Simulation summary

r²SCAN run on Pr₂Hf₂O₇ pyrochlore finished: pressure dependence of the mean index of refraction d⟨n⟩/dP = 0.62 10⁻³ per GPa, highest photoelastic stress coefficient = 5.35 per TPa, highest AO figure of merit for longitudinal acoustic waves = 0.65 10⁻¹⁵ s³/kg, highest value of the Brillouin figure n⁷p²/(ρv) = 32.7 10⁻⁹ m² s/kg